{"formula": "Na₂H₄NiSe₂O₁₀", "sg": "P1̄, #2", "case": "biaxially strained by +2% in the (100) plane", "xc": "GGA-PBE", "atomic volume [Å3/atom]": 11.5}
{"formula": "ordered PbHf₀.₅Ti₀.₅O₃", "sg": "P4mm, #99", "case": "biaxially strained by +0.8% in the (110) plane", "xc": "MACE-MPA-0 (machine-learned potential)", "strain energy [meV atom⁻¹]": 0.969, "mean in-plane normal stress in the tension-positive convention [GPa]": 1.355}
{"formula": "ordered Ca₀.₅Sr₀.₅F₂", "sg": "R3̄m, #166", "xc": "GGA-PBEsol", "formation energy from the elements [eV per atom]": -3.95}
{"formula": "CuGaO₂", "sg": "R3m, #160", "xc": "GGA-PBEsol", "minimum optical phonon frequency ω_min at the Γ point (imaginary modes negative) [cm⁻¹]": 67.26}
{"formula": "ordered InP₀.₇₅As₀.₂₅", "sg": "Cm, #8", "case": "biaxially strained by +1% in the (001) plane", "xc": "rSCAN", "m_e* [m0]": 0.06}
{"formula": "MgHgZnO₃", "sg": "P3m1, #156", "xc": "MACE-MPA-0 (machine-learned potential)", "atomic volume [Å3/atom]": 14.1}
{"formula": "Ta₂CSi", "sg": "R3̄m, #166", "xc": "GGA-PBEsol", "formation energy from the elements [eV per atom]": -0.44}
{"formula": "ordered In₀.₂₅Ga₀.₂₅Al₀.₅N", "sg": "P4̄2m, #111", "case": "at p = 7.5 GPa", "xc": "GW (G0W0@PBEsol)", "theoretical direct gap E_g,dir [eV]": 3.020}
{"formula": "Ag₂AuSn", "sg": "P3m1, #156", "case": "biaxially strained by +1% in the (0001) plane", "xc": "MACE-MPA-0 (machine-learned potential)", "atomic volume [Å3/atom]": 20.5}
{"formula": "CaCl2-type PtO₂", "case": "biaxially strained by -2.4% in the (001) plane", "xc": "PET-OMat-S (machine-learned potential)", "strain energy [meV atom⁻¹]": 14.20, "mean in-plane normal stress in the tension-positive convention [GPa]": -8.891}
{"formula": "Au4PbSnP4", "sg": "Amm2", "xc": "PET-OMat-S (machine-learned potential)", "atomic volume [Å3/atom]": 21.4}
{"formula": "ordered W₀.₅Mo₀.₅S₁.₅Te₀.₅", "sg": "P3m1, #156", "case": "biaxially strained by +3% in the (0001) plane", "xc": "LDA (VWN)", "theoretical E_g [eV]": 0.00}